Compound; Space group; expt.; Method; Result
cubic CoNbGe; F-43m; -; r2SCAN; "ρ 8.18 g/cc; energy above the lowest-energy combination of other phases -185 meV atom⁻¹; energy of cohesion 5.52 eV per atom"
BiU2ON; I-4m2; -; r2SCAN; "ρ 11.99 g/cc; energy above the lowest-energy combination of other phases -7 meV atom⁻¹; energy of cohesion 6.09 eV per atom; N(E_F) 0.51 per eV per atom"
trigonal Ba3MgNb2O9 (barium magnesium niobate); P-3m1; density 6.211 g/cm³ (perovskite, theoretical density from lattice constants); r2SCAN; "ρ 6.18 g/cc; energy above the lowest-energy combination of other phases -58 meV atom⁻¹; energy of cohesion 6.30 eV per atom"
HgZrS2; P-1; -; rev-vdW-DF2; "ρ 5.82 g/cc; N(E_F) 0.24 per eV per atom"